Calculated properties

When an ordered monolayer of the phosphonic acid C2H7O3P (R-PO(OH)2 → RPO3H* + ½ H2, R = ethyl) on clean Au(111) (3.92 molecules per square nanometre, with 2 in the computational cell) is calculated with optB88-vdW on rev-vdW-DF2 geometries (remark: not checked against measurements; without the herringbone reconstruction), the reaction energy per molecule (from the uncoated surface and the gas, negative if favourable) is -0.68 eV.
When Co_Sn in rutile tin dioxide (P4₂/mnm) (total magnetic moment 2 μB for q = +1 and 1 μB for q = 0) is calculated with HISS (remark: the spin is unsure; a lower electronic state was found; such values missed their lab check), the vertical emission energy if radiative (electron capture at charge +1) is 1.82 eV and the vertical photoionization energy (hole release from charge +1) is 2.23 eV.
We ran r2SCAN+rVV10 on initially clean GaAs(110) after adsorption of 17.7 F atoms per nm² (cell area 1.35 nm²) (remark: a rebuilt layer, which a real surface needn't reach; this method missed its lab check on level shifts) and found that its highest occupied level of the slab's upper half (relative to vacuum) is -6.59 eV and its lowest unoccupied level of the slab's upper half (relative to vacuum) is -5.03 eV.
We ran ωB97M-V//ωB97X-D3(BJ) on the gas-phase ion-pair formation e⁻ + MoO₂Cl₂(thf) → MoO₂Cl(thf)⁺ + Cl⁻ + e⁻ (thf: tetrahydrofuran) (remark: not checked against measurements) and found that its thermochemical threshold energy at 0 K is 6.78 eV.
When interstitial H in amorphous In-Mg oxide (In:Mg = 5:1) (charge -1, as a hydroxyl whose O is bonded to In at 2.18 Å, In at 2.19 Å, Mg at 2.31 Å, with the next O 1.7 Å from H) is calculated with r²SCAN (remark: a learned potential made the glass; this method's wavenumbers just missed their lab check), the harmonic O-H stretch wavenumber is 3194 cm-1, the O-H bond length is 0.989 Å and the Bader charge of H is 0.60 e.
When the reaction O-H* + SiMe2Cl2 → O-SiMe2Cl* + HCl (first ligand exchange) on (101) face of α-cristobalite (SiO₂) bearing 4.9 single silanols (≡Si–OH) per square nanometre (simulation cell of area 1.63 nm²) is calculated with RPBE//r2SCAN+rVV10 (remark: r2SCAN+rVV10 missed its lab check on barriers), the activation barrier (from the adsorbed state) is 1.12 eV, the transition-state energy (relative to the separated reactants) is 1.26 eV, the reverse barrier (from the adsorbed products) is 0.98 eV and the overall barrier (largest rise from any state to a later one, desorption included) is 1.26 eV.
When W_Ge in argutite (germanium dioxide) (charge +1, spin 1/2, about D2h symmetry, nucleus: W with 6 O at 1.92 to 1.94 Å, part of the defect and with the most spin) is calculated with PBEsol on HSE06 geometries, the net spin on the atom (in its Voronoi cell) is 0.685 electrons.
When a C atom (in CH3; bonded to 3 H, and to 3 Ta of the surface) of reacted Pt(MeCp)Me3 (split into C8H13Pt (on Ta) and CH3 (on Ta)) on bare Ta(110) (coverage 0.81 per nm²) is calculated with PBEsol ΔSCF on r2SCAN+rVV10 geometries (remark: not checked against measurements; other products may be lower), the core-level C 1s binding-energy shift (relative to C bonded to 3 H and Pt in gaseous Pt(MeCp)Me3, after adding the adsorbate-free surface's work function) is -0.41 eV.
We ran RPBE-D3//r2SCAN+rVV10 on EtSH adsorbed on amorphous Si3N4 with 4.3 F and 4.3 NH per nm² (molecular adsorbate, areal density 0.86 nm⁻²) (remark: not checked against measurements; one small patch, and a learned potential made the glass; the surface is metastable, as it has a lower form) and found that its adsorption energy (negative if bound) is -0.54 eV.
We ran HSE on O on N's site next to Si on B's site in h-BN (P63/mmc) (at the measured lattice, charge +1, spin 1/2, about Cs symmetry, nucleus: B with 3 N at 1.44 to 1.45 Å, 3.21 Å from the atom with the most spin, mean of 2 alike) (remark: in a test radical the isotropic part was over 25% off the all-electron value) and found that its isotropic ¹¹B hyperfine coupling a is -1.73 MHz and its axial ¹¹B hyperfine coupling b (A∥ = a + 2b) is 1.08 MHz.
We ran r2SCAN+rVV10 on the band of the S-H stretch of hydrogen-bonded SH2 bonded to Zn (the lower in wavenumber of 2 such; one mode per cell) at the reacting site after the step S-H* + MoO2Cl2 → S-MoO2Cl* + HCl on ZnS(110) (B3 structure) with a partially dissociated H₂S layer (1:1 with surface Zn, one-third present as SH + H) (simulation cell of 1.2 nm²) (remark: not checked against measurements; the product may have lower forms) and found that its infrared intensity (per cell, field normal to the surface) is 24 km/mol.
When the cadmium vacancy in the core of the 30° Cd-core Shockley partial in cadmium telluride (F-43m) (Burgers vector 1/6⟨112⟩, line along ⟨110⟩, glide plane (111), core structure: glide set, unreconstructed, one defect per 18.5 Å of line) is calculated with dielectric-dependent r2SCAN hybrid on r2SCAN geometries (remark: the same calculation in r2SCAN missed its lab check in Si; includes the potential of a charged line, which depends on the cell), the binding energy to the dislocation (positive if they attract, charge -2) is 1.40 eV.
When a Zn atom (with a share of the trapped electrons; neighbours O at 1.90, 1.94 and 2.19 Å; nearest metal In at 2.72 Å; 1.76 Å from the defect) at an O vacancy with one H 3.8 Å away (charge -1; as H on metal; the missing O was bonded to 3 In and 1 Zn; the metals nearest to the vacant site are Zn at 1.8 Å, In at 1.8 Å, In at 2.2 Å, Zn at 2.9 Å and In at 3.2 Å) in amorphous indium-zinc oxide (2:1 In:Zn) is calculated with r²SCAN (remark: such values missed their lab check; a learned potential made the glass; it may ionize in a larger cell; metals trap two of the electrons, and in HSE06 such forms are almost never as stable as charge +1), the quadrupole coupling C_Q of ⁶⁷Zn is 26.2 MHz and the field-gradient asymmetry η is 0.66.
When (CH₃)₃CNH₂* → CH₃C(CH₂)(CH₃)NH₂* + H* on Rh(111) precovered with 7.9 CO/nm² (A = 1.01 nm²) is calculated with harmonic transition-state theory on RPBE//rev-vdW-DF2 (remark: any barrier to entering the layer is left out; may be too fast, as any rise to the separated fragments isn't counted), the log10 of the reaction probability per collision from the gas (300 °C, if the layer doesn't block it) is -15.8.
We ran PBEsol at r2SCAN's lattice on Zn_Cu–Hᵢ in cuprite cuprous oxide (charge 0, C1 but nearly Cs symmetry, local vibrational mode: the 2nd highest of 3) (remark: the structure may be metastable in r2SCAN) and found that its harmonic wavenumber is 780 cm-1.
We ran PBE0-D3(BJ) on r2SCAN+rVV10 geometries on the reaction Ge-Se + HF → Ge-F + H-Se of one molecule with one Ge-Se bond in GeSe in the amorphous state (attack at the Ge of one GeSe4 unit, 2.4 Å bond picked for low final-state energy, leaving Se shared by 2 Ge with a bridging angle of 94°) (remark: a learned potential made the glass) and found that its calculated gap of the cell at Γ (before the molecule comes) is 1.97 eV, its calculated gap of the cell at Γ (with the molecule beside it, before it reacts) is 1.97 eV, its calculated gap of the cell at Γ (at the transition state) is 2.08 eV and its calculated gap of the cell at Γ (in the product) is 1.95 eV.
We ran GGA-PBEsol on lithium and boron co-doped zinc blende ZnO, 8.33 at.% Li and 8.33 at.% B on the cation sublattice (stress-free, Zn₄₀Li₄B₄O₄₈ SQS supercell, one configuration) (remark: not checked against measurements) and found that its energy relative to the wurtzite phase is -18.1 meV per formula unit.
When the vapor-phase oxidative addition (OA) step Pt(CH₃)₂(CO) + HI → PtH(CH₃)₂I(CO) is calculated with r2SCAN-D4 on a saddle from the learned potential OrbMol-v2 (remark: not checked against measurements; DFT didn't confirm this saddle), the transition-state electronic energy relative to the separated reactants (singlet path, step 2 of 2) is -77.5 kJ/mol.
When an O atom (bonded to 1 Ga and 2 Zn; 3.62 Å from the defect) at an O vacancy holding one H (charge -1; as H on metal; the missing O was bonded to 1 Ga and 3 Zn; nearest metals Ga at 1.6 Å, Zn at 1.8 Å, Zn at 2.1 Å, Zn at 2.7 Å and Ga at 3.2 Å) in amorphous gallium-zinc oxide (1:5 Ga:Zn) is calculated with HSE06 on r2SCAN geometries (remark: such values missed their lab check; a learned potential made the glass; metals trap two of the electrons, and in HSE06 such forms are almost never as stable as charge +1), the quadrupole coupling C_Q of ¹⁷O is 3.98 MHz.
When the band of the Al-N stretch of N bonded to Al and two C (mixed with the symmetric N-C stretch of CH3 bonded to N; one mode per cell) at the reacting site after the step SiMe3(NMe2) → SiMe3* + NMe2* on uncovered AlN(10-10) (simulation cell of 0.9 nm²) is calculated with GGA-PBEsol (remark: the product may have lower forms), the harmonic wavenumber is 618 cm-1.
When Al(C₂H₅)₃* dissociation to Al(C₂H₅)₂* and C₂H₅* on the Al-terminated Al₃Ti(110) surface at a precoverage of 17.9 Ti nm⁻² (A = 1.4 nm²) is calculated with harmonic transition-state theory on r2SCAN+rVV10//rev-vdW-DF2 (remark: the same calculation in rev-vdW-DF2 missed its lab check on clean surfaces' barriers; the program warned about an electronic state; no saddle, and the path may rise further; may be too fast, as any rise to the separated fragments isn't counted), the log10 of the reaction probability per collision from the gas (300 °C) is 0.0.
We ran B3LYP-D4/C-PCM on the first transition state in the aqueous cleavage of the Ge-N bond of Ge(OH)3-NHGeH3 (a cluster model of germanium oxynitride) by H2O2 (keeping its O-O bond) (3 further explicit waters, etchant at 1 mol/L, associative path; at this point: Ge-O forms and 2 H transfers) and found that its Ge-N distance (bond to the leaving group) is 1.950 Å, its magnitude of the imaginary frequency is 167 cm-1, its Ge-O distance (forming bond) is 2.691 Å and its angle between the forming bond and the bond to the leaving group is 172 degrees.
We ran r²SCAN on S_O–Oᵢ in β-gallium oxide (C2/m) (charge 0, at a 3-fold site of O, Cs symmetry, atom: the defect's O, with 1 S, 2 Ga and 3 O as neighbours) and found that its single-atom (Einstein) wavenumber (stiffest axis, with all other atoms held) is 888 cm-1, its single-atom (Einstein) wavenumber (middle axis, with all other atoms held) is 545 cm-1 and its single-atom (Einstein) wavenumber (softest axis, with all other atoms held) is 357 cm-1.
We ran r²SCAN on a Ga atom (neighbours O at 1.88, 1.92, 1.98, 2.03 and 2.04 Å; nearest metal Zn at 3.06 Å; 5.62 Å from the defect) at an O vacancy with one H 2.5 Å away (charge 0; as H on metal; the missing O was bonded to 2 In and 2 Zn; the metals nearest to the vacant site are In at 2.3 Å, Zn at 2.4 Å, Zn at 2.4 Å, In at 2.8 Å and Zn at 2.9 Å) in InGaZnO₄ in the amorphous state (remark: not checked against measurements; a learned potential made the glass; it may ionize in a larger cell; this method's Ga and In couplings were 30 to 70% too small in two measured radicals; the isotropic part lacks core polarization; this form is never the stable one in HSE06) and found that its isotropic ⁶⁹Ga hyperfine coupling is 171 MHz, its principal ⁶⁹Ga hyperfine value (smallest in size) is 168 MHz, its principal ⁶⁹Ga hyperfine value (middle in size) is 168 MHz and its principal ⁶⁹Ga hyperfine value (largest in size) is 176 MHz.